LAK on r²SCAN geometries gives GaP (space group F-43m) doped with 3.9×10²⁰ cm⁻³ O occupying 1.56% of the P sublattice (neutral dopants in a periodic supercell, undoped r2SCAN lattice parameters, without SOC) (remark: not checked against measurements) a computed change in E_g with doping (host-like valence edge to host-like conduction edge) of 0.058 eV.
HSE06 on r²SCAN geometries predicts that BAs (F-43m) with Te on 3.12% of the As sites (1.1×10²¹ cm⁻³) (periodic array of neutral dopants, at the undoped r2SCAN lattice, no spin-orbit coupling) (remark: this method missed its lab check) has a computed change in E_g with doping (host-like valence edge to host-like conduction edge) of -0.062 eV.
HSE06 on r²SCAN geometries gives SiGe (space group F-43m) doped with 7.3×10²⁰ cm⁻³ Be occupying 3.12% of the Si sublattice (atomically ordered alloy, neutral dopants on a regular lattice, r2SCAN cell of the dopant-free crystal, SOC off) (remark: this method missed its lab check) a computed change in E_g with doping (host-like valence edge to host-like conduction edge) of -0.136 eV.
TASK on r²SCAN geometries gives AlSb (F-43m) with Se on 6.25% of the Sb sites (1.1×10²¹ cm⁻³) (periodic array of neutral dopants, at the undoped r2SCAN+rVV10 lattice, no spin-orbit coupling) (remark: the same calculation in HSE06 missed its lab check) a computed change in E_g with doping (host-like valence edge to host-like conduction edge) of -0.079 eV.
HSE06 on r²SCAN+rVV10 geometries gives 2H-WS2 (P63/mmc) with 6.25% of the S atoms replaced by Cl (2.3×10²¹ cm⁻³) (bulk, neutral dopants in a periodic supercell, pristine r2SCAN+rVV10 lattice constants, 3m site symmetry, SOC neglected) (remark: this method missed its lab check; another form is close in energy, and other methods may prefer it) a computed change in E_g with doping (host-like valence edge to host-like conduction edge) of -0.238 eV.
TASK on r²SCAN geometries predicts that Hf-doped anatase TiO2 (I41/amd) with 1.56% of the Ti sites substituted (4.6×10²⁰ cm⁻³) (neutral dopants in a periodic supercell, undoped r2SCAN lattice parameters, without SOC) (remark: the same calculation in HSE06 missed its lab check) has a computed change in E_g with doping (host-like valence edge to host-like conduction edge) of 0.019 eV.
DFT (r2SCAN) gives AlP (space group F-43m) doped with 3.8×10²⁰ cm⁻³ C occupying 1.56% of the Al sublattice (neutral dopants in a periodic supercell, undoped r2SCAN lattice parameters, without SOC) (remark: not checked against measurements) a computed change in E_g with doping (host-like valence edge to host-like conduction edge) of -0.018 eV.
DFT (r2SCAN) gives I-substituted cubic ZnS (F-43m) ([I] = 8.0×10²⁰ cm⁻³, 3.12% of S sites) (neutral dopants in a periodic supercell, undoped r2SCAN lattice parameters, without SOC) (remark: the same calculation in HSE06 missed its lab check) a computed change in E_g with doping (host-like valence edge to host-like conduction edge) of -0.012 eV.